We ran r2SCAN+rVV10 on the reaction Ta-O-H* + SiCl4 → Ta-O-SiCl3* + HCl (next cycle's ligand exchange; following O-H* + TaCl5 → O-TaCl4* + HCl and then O-TaCl4* + H2O → O-TaCl3(OH)* + HCl and then O-TaCl3(OH)* + H2O → O-TaCl2(OH)2* + HCl and then O-TaCl2(OH)2* + H2O → O-TaCl(OH)3* + HCl and then O-TaCl(OH)3* + H2O → O-Ta(OH)4* + HCl; the grafted Ta is bonded to one O and one OH of the surface) on (101)-oriented alpha-cristobalite SiO2 with a silanol number of 4.9 OH/nm2 (all single silanols) (A_cell = 1.63 nm²) and found that its ΔE_ZPE for the forward barrier from the adsorbed state is -0.01 eV, its ΔE_ZPE of the TS, referenced to infinitely separated reactants is 0.01 eV, its ZPE contribution to the adsorption energy of the intact reactant is 0.02 eV and its ZPE(separated products) − ZPE(separated reactants) is -0.11 eV.
We ran r2SCAN+rVV10 on the reaction SiH2Cl* → SiHCl* + H* (decomposition of an adsorbed fragment; the group's H moves to a surface Si atom that is two bonds from its site) at the two atoms of one dimer (Si-SiH2Cl and Si-Cl) on otherwise clean silicon(001)-2×1, strained by +1.5% in-plane (in-plane supercell area 2.44 nm²) (remark: a bare dimer is flat rather than buckled in some state; on this stretched face a flat dimer may be lower; the reference surface relaxed to a lower form) and found that its zero-point correction to the activation barrier is -0.10 eV.
When the reaction N-H* + SiMe4 → N-SiMe3* + CH4 (first ligand exchange) on β-Si3N4(0001) functionalized with 6.0 NH2 and 6.0 NH per square nanometer (A_cell = 1.50 nm²) is calculated with r2SCAN+rVV10, the ΔE_ZPE for the forward barrier from the adsorbed state is -0.10 eV, the ΔE_ZPE of the TS, referenced to infinitely separated reactants is -0.10 eV, the ZPE contribution to the adsorption energy of the intact reactant is 0.00 eV and the ZPE(separated products) − ZPE(separated reactants) is -0.06 eV.